Calculated properties

When the (11-20) surface of CuFe (space group R-3m) (8.7 Å film) is calculated with GGA-PBEsol, the density of states within about 0.2 eV of the Fermi level is 0.797 states/eV per atom, the spin polarisation near the Fermi level is -56.42 % and the largest spin moment on one atom is 2.818 μB. We ran LDA on neutral Va_{Si} in CaSi₂ (space group P4₃32) (24-site supercell, μ_Si at the Si-rich limit) (remark: doubtful: it includes the strain energy of another functional's geometry) and found that its defect formation energy is 1.2 eV.